DFT results

Y-Ru-Al compound Y$_{2}$Ru$_{5}$Al$_{9}$ (I4/mmm, #139) by DFT-r2SCAN -> states at the Fermi level per eV per atom of its element (Y 4d) 0.15, states at the Fermi level per eV per atom of its element (Ru 4d) 0.26, states at the Fermi level per eV per atom of its element (Al 3p) 0.087
La$_{2}$NiS (lanthanum nickel sulfide) (Cmcm, #63) by DFT-r2SCAN -> states at the Fermi level per eV per atom of its element (La 5d) 0.93, states at the Fermi level per eV per atom of its element (La 4f) 0.12, states at the Fermi level per eV per atom of its element (Ni 3d) 0.34, states at the Fermi level per eV per atom of its element (S 3p) 0.061
CsV$_{5}$Se$_{8}$ (cesium vanadium selenide) (C2/m, #12) by DFT-r2SCAN -> states at the Fermi level per eV per atom of its element (V 3d) 0.45, states at the Fermi level per eV per atom of its element (Se 4p) 0.089
BiFePtO$_{6}$ (bismuth iron platinum oxide) (P$\bar{3}$1c, #163) by r2SCAN+U -> states at the Fermi level per eV per atom of its element (Bi 6s) 0.010, states at the Fermi level per eV per atom of its element (Bi 6p) 0.003, states at the Fermi level per eV per atom of its element (Fe 3d) 0.025, states at the Fermi level per eV per atom of its element (Pt 5d) 0.17, states at the Fermi level per eV per atom of its element (O 2p) 0.071
MgFe$_{3}$B$_{2}$ (magnesium iron boride) (P6$_{4}$22, #181) by DFT-r2SCAN -> states at the Fermi level per eV per atom of its element (Fe 3d) 0.61, states at the Fermi level per eV per atom of its element (B 2p) 0.13
Ni-Cu compound Ni$_{2}$Cu$_{3}$ (R$\bar{3}$m, #166) by DFT-r2SCAN -> states at the Fermi level per eV per atom of its element (Ni 3d) 1.58, states at the Fermi level per eV per atom of its element (Cu 3d) 0.13
Ca-Pd-Au compound Ca$_{2}$Pd$_{3}$Au$_{4}$ (Fmmm, #69) by DFT-r2SCAN -> states at the Fermi level per eV per atom of its element (Ca 3d) 0.16, states at the Fermi level per eV per atom of its element (Pd 4d) 0.33, states at the Fermi level per eV per atom of its element (Au 5d) 0.054
Fe-Ni-Rh compound FeNi$_{4}$Rh$_{4}$ (I4/mmm, #139) by DFT-r2SCAN -> states at the Fermi level per eV per atom of its element (Fe 3d) 0.58, states at the Fermi level per eV per atom of its element (Ni 3d) 0.94, states at the Fermi level per eV per atom of its element (Rh 4d) 1.02
Sr-Mg-Zn-In compound SrMg$_{2}$ZnIn$_{4}$ (R$\bar{3}$m, #166) by DFT-r2SCAN -> states at the Fermi level per eV per atom of its element (Sr 4d) 0.45, states at the Fermi level per eV per atom of its element (Zn 3d) 0.007, states at the Fermi level per eV per atom of its element (In 5s) 0.065, states at the Fermi level per eV per atom of its element (In 5p) 0.35
Sc-Cu-Al compound ScCu$_{2}$Al$_{2}$ (I4/mmm, #139) by DFT-r2SCAN -> states at the Fermi level per eV per atom of its element (Sc 3d) 0.98, states at the Fermi level per eV per atom of its element (Cu 3d) 0.11, states at the Fermi level per eV per atom of its element (Al 3p) 0.38
CuZnSe2 (Pmn21) by DFT-r2SCAN -> states at the Fermi level per eV per atom of its element (Cu 3d) 0.79, states at the Fermi level per eV per atom of its element (Zn 3d) 0.028, states at the Fermi level per eV per atom of its element (Se 4p) 0.78
Sr-Mg-Ag compound SrMg$_{11}$Ag (C2/m, #12) by DFT-r2SCAN -> states at the Fermi level per eV per atom of its element (Sr 4d) 1.42, states at the Fermi level per eV per atom of its element (Ag 4d) 0.031
Ni-Au-Zn compound NiAu$_{2}$Zn (Fm$\bar{3}$m, #225) by DFT-r2SCAN -> states at the Fermi level per eV per atom of its element (Ni 3d) 0.87, states at the Fermi level per eV per atom of its element (Au 5d) 0.087, states at the Fermi level per eV per atom of its element (Zn 3d) 0.008
Ti-V-Pt compound TiV$_{5}$Pt$_{2}$ (P$\bar{4}$m2, #115) by DFT-r2SCAN -> states at the Fermi level per eV per atom of its element (Ti 3d) 0.42, states at the Fermi level per eV per atom of its element (V 3d) 1.07, states at the Fermi level per eV per atom of its element (Pt 5d) 0.29
Co-Pt-Cu compound CoPt$_{4}$Cu$_{2}$ (Cmmm, #65) by DFT-r2SCAN -> states at the Fermi level per eV per atom of its element (Co 3d) 1.01, states at the Fermi level per eV per atom of its element (Pt 5d) 0.66, states at the Fermi level per eV per atom of its element (Cu 3d) 0.24
CaAgAu2Zn4 (R-3m) by DFT-r2SCAN -> states at the Fermi level per eV per atom of its element (Ca 3d) 0.45, states at the Fermi level per eV per atom of its element (Ag 4d) 0.030, states at the Fermi level per eV per atom of its element (Au 5d) 0.063, states at the Fermi level per eV per atom of its element (Zn 3d) 0.005